Within PBEsol on HSE06 geometries, a Ge dangling bond (backed by three Ge) (charge -1; 0.5 Å into the Ge from the interface; nearest its centre are Ge at 0.0 Å, Ge at 2.5 Å and Ge at 2.5 Å) in a stack of GeO₂/Ge(001) structure after nitridation (remark: atoms' shifts narrowly missed their lab check; one small model of the interface) is found to have a defect-induced O 1s BE shift in the initial-state approximation (one atom, 3.7 Å from the defect center) of -0.19 eV, a defect-induced N 1s BE shift in the initial-state approximation (one atom, 3.7 Å from the defect center) of -0.29 eV, a defect-induced Ge 2p BE shift in the initial-state approximation (one atom, 3.8 Å from the defect center) of -0.22 eV, a defect-induced O 1s BE shift in the initial-state approximation (one atom, 4.0 Å from the defect center) of -0.22 eV, an initial-state ΔBE(Ge 2p) due to the defect (avg. of 2 atoms, 4.0 Å from defect center) of -0.24 eV and a mean initial-state Ge 2p core-level shift (CLS) in binding energy due to the defect for 2 atoms at 4.1 Å from its centre (lower in value of 2 inequivalent sets there) of -0.29 eV. An O vacancy (charge +2; 5.6 Å into the amorphous ZrO2 from the interface; nearest its centre are O at 1.7 Å, Zr at 2.5 Å and O at 2.6 Å) in a stack of amorphous ZrO2 on amorphous Al2O3 was studied in PBEsol on HSE06 geometries (remark: atoms' shifts narrowly missed their lab check; one small model of the interface; includes a wider rearrangement of the stack), where its defect-induced O 1s BE shift in the initial-state approximation (one atom, 2.9 Å from the defect center) equals 0.25 eV, its defect-induced O 1s BE shift in the initial-state approximation (one atom, 3.1 Å from the defect center) equals 0.09 eV, its defect-induced Zr 3d BE shift in the initial-state approximation (one atom, 3.2 Å from the defect center) equals 0.26 eV, its defect-induced O 1s BE shift in the initial-state approximation (one atom, 3.3 Å from the defect center) equals 0.30 eV, its defect-induced O 1s BE shift in the initial-state approximation (one atom, 3.4 Å from the defect center) equals 0.16 eV and its defect-induced O 1s BE shift in the initial-state approximation (one atom, 3.5 Å from the defect center) equals 0.13 eV.